At the PBEsol+D3(BJ) level, the (010) surface plane of orthorhombic Mg$_{2}$ZnO$_{3}$ (Immm) (6.4-Å-thick slab) shows a calculated smallest direct gap of 2.517 eV.
According to HSE06+D3(BJ), the (100) surface plane of orthorhombic Rb$_{2}$SnO$_{2}$ (P2$_{1}$2$_{1}$2$_{1}$) (5.9-Å-thick slab) has a calculated band-gap energy of 2.61 eV.
According to DFT-LDA, the (010) surface plane of orthorhombic GeSi$_{4}$C (Imm2) (7.3-Å-thick slab) has an E$_{vac}$ − E$_{F}$ of 4.95 eV.
At the GGA-PBE level, the point defect Ru$_{Co}$ in tetragonal CoNiSi$_{4}$ (P4/mmm) (1-in-4 replacement) shows a lattice parameter a of 3.849 Å, a c of 5.399 Å, an average bond length at the dopant site (8 nearest neighbors) of 2.410 Å and an atomic volume change ΔΩ/Ω$_{0}$ of 2.627 %.
At the vdW-DF-cx level, the point defect As$_{Se}$ (site 2 of 2) in monoclinic ordered Cd$_{0.2}$Zn$_{0.8}$S$_{0.6}$Se$_{0.4}$ (Cm) (1-in-6 replacement) (remark: doubtful) shows a substitution energy E$_{sub}$ of 1.99 eV.
At the GGA-PBE level, the (110) surface plane of cubic BeFeNiSi (F$\bar{4}$3m) (7.6-Å-thick slab) (remark: doubtful: it includes the strain energy of another functional's geometry) shows a surface energy γ of 2.34 J/m².
According to r²SCAN, the (010) surface plane of monoclinic ordered Hf$_{0.5}$Zr$_{0.5}$N (C2/m) (4.8-Å-thick slab) has an E$_{vac}$ − E$_{F}$ of 3.40 eV.
At the DFT-LDA level, the point defect Cd$_{In}$ (site 4 of 4) in trigonal In$_{2}$GaN$_{3}$ (P3m1) (1-in-12 replacement) (remark: doubtful: it includes the strain energy of another functional's geometry) shows a substitution energy E$_{sub}$ of 2.24 eV.
According to GGA-PBE, the (10$\bar{1}$0) surface plane of trigonal IrTe$_{2}$ (3.4-Å-thick slab) has a density of states N(E) averaged over approximately E$_{F}$ ± 0.2 eV of 1.268 states/eV per atom.
According to r²SCAN, a neutral Li interstitial in orthorhombic PdSe2 (Pbca) (24-atom cell, Se-rich) (remark: doubtful: it includes the strain energy of another functional's geometry) has an E$_{form}$ of -0.51 eV.
According to PBE+D3(BJ), monoclinic ordered Si$_{0.5}$Ge$_{2.5}$N$_{4}$ (Pm) has a calculated max. energy gap near E$_{F}$ of 2.198 eV and a calculated electronic gap between occupied and empty levels of 2.198 eV.
At the GGA-PBEsol level, the (110) surface plane of orthorhombic FeCoB (Fmmm) (3.5-Å-thick slab) shows a density of states N(E) averaged over approximately E$_{F}$ ± 0.2 eV of 0.834 states/eV per atom, a spin polarization around the Fermi energy of -46.83 % and a largest single-site spin moment (m$_{max}$) of 2.476 Bohr magnetons.
At the HSE level, orthorhombic ordered Sn$_{0.5}$Ge$_{0.5}$O$_{2}$ (Cmmm) shows a calculated band-gap energy of 2.78 eV.
At the PET-OMat-S (machine-learned potential) level, the (10$\bar{1}$0) surface plane of hexagonal IrCuAl$_{2}$ (P6$_{3}$mc) (10.8-Å-thick slab) shows a surface energy γ of 1.96 J/m².
According to GGA-PBE, orthorhombic CaMgF$_{4}$ (Cmmm) has a volume of 13.8 Å³ per atom.
According to WC, Pd (remark: doubtful) has a density of states N(E) averaged over approximately E$_{F}$ ± 0.4 eV of 1.626 states/eV per atom.
According to r²SCAN, the (001) surface plane of triclinic ordered PbSe$_{0.5}$Te$_{0.5}$ (P$\bar{1}$) (21.8-Å-thick slab) has a CBM depth below vacuum of 3.45 eV.
At the GGA-PBE level, monoclinic Sc$_{5}$AlN$_{6}$ (C2/m) shows a volume of 11.1 Å³ per atom.
According to DFT-LDA, a sheet of InS (C2/m) (2 layers) has an effective mass of electrons of 0.38 m_e.
At the GGA-PBEsol level, the (110) surface plane of cubic Co (Fm$\bar{3}$m) (7.5-Å-thick slab) (remark: doubtful: it includes the strain energy of another functional's geometry) shows a surface energy γ of 2.86 J/m². Measurements on Co (Fm-3m) find a mean surface energy of 2.282 J/m² (high temperature, near melting point).
According to SCAN, the point defect Ge$_{As}$ (site 1 of 2) in beta-Pd$_{2}$As (doped with 16.7% germanium) has a density of states N(E) averaged over approximately E$_{F}$ ± 0.4 eV of 0.458 states/eV per atom.
At the r²SCAN level, the (110) surface plane of tetragonal Na$_{3}$Cl$_{2}$Br (I4/mmm) (11.4-Å-thick slab) shows a surface energy γ of 0.18 J/m².
At the HSE level, trigonal ordered Mg$_{0.25}$Cd$_{0.5}$Zn$_{0.25}$O (P3m1) shows a calculated max. energy gap near E$_{F}$ of 1.504 eV and a calculated electronic gap between occupied and empty levels of 1.504 eV.
According to r2SCAN+D4, a (100) thin film of ordered AlP$_{0.6}$As$_{0.4}$ (parent-cubic {110} orientation, with a thickness of about 8 Å) has a CBM depth below vacuum of 4.22 eV.
According to GGA-PBE, the (100) surface of PdNi2 (Immm) (6.6 Å film) has a total magnetic moment per atom of 0.59 μB per atom.
According to GGA-PBEsol, the (110) surface plane of orthorhombic FeCoNi$_{2}$ (Pmmm) (4.0-Å-thick slab) has a surface energy γ of 2.01 J/m².
According to HSE06@PBE, the (10$\bar{1}$1) surface plane of rhombohedral Li$_{6}$TeO$_{6}$ (R$\bar{3}$) (5.0-Å-thick slab) has a CBM depth below vacuum of 1.77 eV.
According to GGA-PBE, the point defect Zn$_{In}$ in hexagonal CuInS$_{2}$ (P6$_{3}$/mmc) (1-in-8 replacement) (remark: doubtful: it includes the strain energy of another functional's geometry) has a substitution energy E$_{sub}$ of 0.94 eV.
At the PET-OMat-S+D3(BJ) (machine-learned potential) level, the point defect Si$_{Ga}$ (next to 1 In and 3 Se) in trigonal ordered In$_{0.5}$Ga$_{0.5}$S$_{0.25}$Se$_{0.75}$ (P3m1) (+1% biaxial strain in the (0001) plane (indexed on the ordered cell), 1 in 8) shows a substitution energy E$_{sub}$ of 1.22 eV.
According to GGA-PBEsol, the neutral point defect Te$_{Zn}$ in trigonal MgHgZnTe$_{3}$ (P3m1) (24-atom host supercell, chemical potentials taken from the elemental phases) (remark: doubtful) has an E$_{form}$ of 2.19 eV.
According to GGA-PBEsol, the (11$\bar{2}$0) surface plane of rhombohedral ordered In$_{0.5}$Al$_{0.5}$As$_{0.5}$Sb$_{0.5}$ (R3m) (3.9-Å-thick slab) has a surface energy γ of 0.36 J/m².
According to DFT-LDA, the (100) surface plane of tetragonal WTiO$_{4}$ (I$\bar{4}$m2) (5.8-Å-thick slab) has a nearest-neighbor distance averaged over all atoms of 1.864 Å, a z$_{max}$ − z$_{min}$ of the slab's atomic positions of 5.715 Å and a smallest interatomic separation of 1.767 Å.